## the gas-phase reaction V(NEt2)4 → V(NHEt)(NEt2)3 + C2H4
r2SCAN-D4//PBE0-D3(BJ) results
remark: not checked against measurements
reaction enthalpy change, ΔH<sub>rxn</sub> (298 K): 80.5 kJ/mol

## hydroxylated α-cristobalite SiO<sub>2</sub>(101) (single silanols, 4.9 OH/nm²), Si atom (in C2H7OSi; bonded to O and 2 C, and to O of the surface) of the adsorbed product of the step O-SiMe2(NMe2)* + H2O → O-SiMe2(OH)* + HNMe2 (earlier: SiMe2(NMe2)2 binds at O-H and loses NMe2 as HNMe2), adsorbate coverage of 0.61 per nm²
r2SCAN ΔSCF on r2SCAN+rVV10 geometries results
remark: not checked against measurements; the product may have lower forms
Si 2p3/2 BE shift vs. Si bonded to 2 N and 2 C in Me2Si(NMe2)2(g): 1.30 eV
initial-state part of the Si 2p3/2 shift (relative to Si bonded to 2 N and 2 C in gaseous SiMe2(NMe2)2): 1.47 eV
final-state (screening) part of the Si 2p3/2 shift (relative to Si bonded to 2 N and 2 C in gaseous SiMe2(NMe2)2): -0.17 eV

## hcp Ru(0001) / 2 atomic planes of bcc Mo(110) / hcp Ru(0001) junction, bottom-up layer order, 15:14:15 surface meshes in the common cell, largest strain 1.8%, in-plane misorientation of close-packed rows 11° between layers 1 and 2 and 11° between layers 2 and 3
LAK + Landauer transport results
remark: the same calculation in r2SCAN missed its lab check on sharp joins of pure metals; an idealized interface
resistance-area product: 1.05 fΩ m²
electron reflection coefficient R (mean): 63.8 %
Landauer–Büttiker conductance per unit area: 0.6087 ×10¹⁵ S/m²

## clean Mo(110), reaction C2H5S* → C2H5* + S* at a full inhibitor layer of diethyl sulfide (bound by Et2S → C2H5S* + C2H5*; 2.6 per nm²), simulation cell cross-section 1.54 nm²
transition-state theory on optB88-vdW//r2SCAN+rVV10 results
remark: r2SCAN+rVV10 missed its lab check on layers' densities and losses; other bonds change too; the reference surface relaxed to a lower form
forward activation energy from the Arrhenius equation at 250 °C: 0.40 eV
log10 of the forward rate coefficient in s⁻¹ at 250 °C: 9.6
lg(r<sub>f</sub> / s⁻¹) per site, reverse reaction excluded, T = 250 °C: 9.6